First-principles data

At the r2SCAN+U+rVV10 level, KSr2TiCl8 (P2/m) shows an electron DOS mass mde of 7.7 m_e, a Nc at 300 K of 5.3e+20 cm⁻³, an energy distance to the next-lowest conduction band with the same spin orientation of 0.01 eV, an energy separation to the opposite-spin conduction band minimum of 0.65 eV, a hole effective mass mp* of 6.4 m_e and a mdh* of 3.6 m_e.

According to r2SCAN+U+rVV10, TlFeScCl6 (C2) has a largest sphere-integrated spin magnetisation of 3.62 μ_B.

At the DFT-r2SCAN level, Li2PdPtH6 (R-3) shows an ε2^inter(0.5 eV) of 5.6, an ε2^inter(0.75 eV) of 4.1, an ε2^inter(1 eV) of 41, an ε2^inter(1.25 eV) of 20, an ε2^inter(1.5 eV) of 11 and an ε2^inter(2 eV) of 10.

According to r2SCAN+rVV10, TlBi5S8 (Cm) has an E_f of -0.41 eV/atom.